Crystal, Symmetry, Case, Theory, Remark, Result
complex of Mo(C2H5)I3 with Zn(C2H5)I formed when MoI4 and Zn(C2H5)2 exchange ligands in the gas phase, -, triplet, ωB97X-D3(BJ), -, separation of the zinc and iodine atoms between which the reaction forms a bond 2.62 Å; bond order (Mayer) of the Zn–I bond formed on going from reactants to products 0.54
"one-third dissociated H2S monolayer on zinc-blende ZnS(110) (one molecule per surface Zn, fragments SH and H)", -, "band of the Mo-O stretch of O bonded to Mo (the lower in wavenumber of 2 such; one mode per cell) at the reacting site after the step S-H* + MoO2Cl2 → S-MoO2Cl* + HCl, 1.2 nm² cell", r2SCAN+rVV10, the product may have lower forms, "ν̃_harm 940 cm^-1; harmonic freq. (deuterated, H → D) 940 cm^-1"
a-GaZnO (Ga:Zn = 5:1), -, "O atom (bonded to 3 Ga; 3.91 Å from the defect) at interstitial H (charge -1; as H on metal; nearest metals Ga at 1.7 Å, Zn at 1.7 Å, Ga at 3.0 Å, Ga at 3.1 Å and Ga at 3.2 Å)", r2SCAN meta-GGA, such values missed their lab check; a learned potential made the glass; usually not the lowest form at this charge; includes a lasting rearrangement of the glass, ¹⁷O C_Q 4.68 MHz; asymmetry parameter of the nuclear quadrupole interaction 0.65
a-InZnO (In:Zn = 1:2), -, "Zn atom (bonded to 4 O; 3.97 Å from the defect) at an O vacancy holding one H (charge +1; as H on metal; the missing O was bonded to 2 In and 1 Zn; nearest metals Zn at 1.8 Å, In at 2.0 Å, In at 2.3 Å, In at 3.2 Å and Zn at 3.5 Å)", LAK on r2SCAN geometries, such values missed their lab check; a learned potential made the glass, ⁶⁷Zn NQCC (C_Q) 33.0 MHz
a-InGaO (In:Ga = 1:2), -, "O atom (bonded to 1 In and 2 Ga; 1.80 Å from the defect) at interstitial H (charge +1; as a hydroxyl; nearest metals Ga at 2.4 Å, Ga at 2.5 Å, In at 2.5 Å, Ga at 2.6 Å and In at 2.8 Å)", LAK on r2SCAN geometries, "such values missed their lab check; a learned potential made the glass; the sign means little, as η is near 1", ¹⁷O C_Q 3.53 MHz
interstitial O near the interface of amorphous ZrO2 on amorphous SiO2, -, "0.8 Å into the amorphous ZrO2 from interface 1, bonded to 2 O at charge +2, bonded to 3 Zr at charge -2", HSE06 hybrid DFT, one site in one model; the defect moves or rebonds away from this site; not converged with the cell's size; its depth differs with its charge; this method missed its lab check; includes rebonding, ΔQ (+2/0) 20.9 amu^½ Å
α-quartz SiO2, P3221, "Al on Si's site next to C on Si's site, net spin 1 μB at charge 0 and 0 μB at charge -1", HISS, "the carrier changes its orbital on the way; one vibration describes it poorly; from an extrapolated curve; such barriers missed their lab check, and real ones can be far lower", "classical hole trapping barrier from configuration-coordinate potential energy curves, defect charge -1 before capture 0.01 eV"
a single Co adatom at an A step (with a square microfacet) of Zn(0001), -, -, r2SCAN+rVV10, "this method missed its lab check on metal adatoms; one such structure, met by chance", "adsorption energy from the isolated gas-phase atom, surface-incorporated or rearranged configuration -4.039 eV"
In2O3 in the amorphous phase, -, "O atom (bonded to 4 In at 2.19 Å), defect-free, quenched sample 7", HSE06 on r2SCAN geometries, such values missed their lab check; a learned potential made the glass, ¹⁷O C_Q 2.36 MHz
association complex formed by Pt(CH2CHCH2)2 and AlH3 in the gas phase before they exchange ligands to yield PtH(CH2CHCH2) and AlH2(CH2CHCH2), -, singlet, ωB97X-D3(BJ), -, separation of the aluminum and carbon atoms between which the reaction forms a bond 2.95 Å; bond order (Mayer) of the Al–C bond formed on going from reactants to products 0.09
"initially bare TiN(100), after adding 8.4 Cl per nm²", -, "one impact of a neutral 25 eV Ar atom, incident along the normal, on a line that passes 1.36 Å from Cl 2.2 Å above the top and 1.01 Å from N 0.3 Å below the top, slab at 0 K", RPBE on r2SCAN geometries, "not checked against measurements; one trajectory, not a mean", residual energy change ΔE (relaxed slab and departed species at rest minus unperturbed slab and free projectile) 1.00 eV
porous OSG (SiCOH) network of composition Si27C18O45H54 with three Si atoms for every two methyl groups, -, "reaction Si-CH3 + H2S → Si-SH + CH4 of one molecule with one Si-CH3 bond, at one 1.84 Å bond picked for a low transition state, with the attacked Si bonded to 3 O and 1 C, and the leaving C to 3 H and 1 Si at angles of 111°, 111° and 112° to the bond", PBE0-D3(BJ) on r2SCAN+rVV10 geometries, the glass is a bond-switching model, calculated HOMO–LUMO gap at Γ of the initial molecule-free cell 7.77 eV; calculated HOMO–LUMO gap of the reactant-complex cell at Γ 6.75 eV; calculated Γ-point band gap of the cell at the transition state 5.95 eV; calculated HOMO–LUMO gap of the product cell at Γ 6.89 eV
β-Si3N4(0001) with 6.0 NH2/nm² and 6.0 NH/nm², -, "band of the symmetric N-H stretch of hydrogen-bonded NH2 bonded to Ru and Si (one mode per cell) at the reacting site after the step Ru(chd)(CO)3 → Ru(chd)(CO)2* + CO (chd = 1,3-cyclohexadiene), 1.5 nm² cell", rev-vdW-DF2, not checked against measurements; the product may have lower forms, IIR per cell (E ⊥ surface) 15 km/mol
gas-phase insertion TS for RhH(CO)4 + GeH2 → Rh(GeH3)(CO)4, -, singlet path, ωB97X-D3(BJ), -, magnitude of the imaginary vibrational frequency 759 cm^-1; length of the additional C-Ge bond between the two reactants 2.80 Å; MBO of the extra C–Ge bond between the two reactants 0.18; Hirshfeld group charge Q of the atoms originating from the first reactant 0.03 e
TiSi2O6 glass, -, "one CO molecule, at one cell's bottleneck, in a ring of 3 Ti, 3 Si and 6 O atoms, centred 2.06 Å from the nearest atom of the undisturbed glass, closest contact C to O 2.52 Å", PBE0-D3(BJ) on r2SCAN+rVV10 geometries, not checked against measurements; a learned potential made the glass, "permeation barrier (highest point on the lowest-barrier path through the glass, relative to the free gas) 1.07 eV; energy barrier for diffusion along the easiest path through the glass (highest point minus lowest-energy site) 1.41 eV"
cubic scandium(III) oxide, -, "Al interstitial defect (Al_i), in the lowest form on its migration path", r2SCAN meta-GGA, a rival form or path lies close; not checked against measurements, "lowest eigenvalue of the elastic dipole tensor in charge state +3, with the Fermi level at the VBM (positive for lattice expansion) 16.5 eV; intermediate principal value of the elastic dipole tensor (positive = expansive) for charge state +3, Fermi level at the VBM 17.9 eV; P1 in the +3 charge state for EF = Ev (elastic dipole principal values ordered P1 ≥ P2 ≥ P3, positive for dilatation of the crystal) 21.1 eV"